1. monoclinic LaSeS (P2_1/c): r2SCAN La 5d orbital occupancy per atom 1.7, La 4f orbital occupancy per atom 0.2, VBM-referenced center of mass of the occupied La 4f partial DOS -2.40 eV, Se 4p orbital occupancy per atom 4.2, VBM-referenced center of mass of the occupied Se 4p partial DOS -3.39 eV, S 3p orbital occupancy per atom 4.7
2. TlBiVCl6 (P-31c): r2SCAN+U+rVV10 Tl 6s orbital occupancy per atom 2.0, VBM-referenced center of mass of the occupied Tl 6s partial DOS -4.21 eV, Tl 6p orbital occupancy per atom 0.7, Bi 6s orbital occupancy per atom 2.0, VBM-referenced center of mass of the occupied Bi 6s partial DOS -10.50 eV, Bi 6p orbital occupancy per atom 1.8
3. AgZn6Ga (R-3): r2SCAN Ag 4d orbital occupancy per atom 9.8, centroid of the occupied Ag 4d PDOS (E_F = 0) -5.71 eV, Zn 3d orbital occupancy per atom 10, centroid of the occupied Zn 3d PDOS (E_F = 0) -8.09 eV, Ga 4s orbital occupancy per atom 1.7, centroid of the occupied Ga 4s PDOS (E_F = 0) -6.89 eV
4. tetragonal Y2FeAu (P4/mmm): r2SCAN Y 4d orbital occupancy per atom 2.3, centroid of the occupied Y 4d PDOS (E_F = 0) -1.93 eV, Fe 3d orbital occupancy per atom 6.7, centroid of the occupied Fe 3d PDOS (E_F = 0) -2.16 eV, Au 5d orbital occupancy per atom 9.6, centroid of the occupied Au 5d PDOS (E_F = 0) -5.09 eV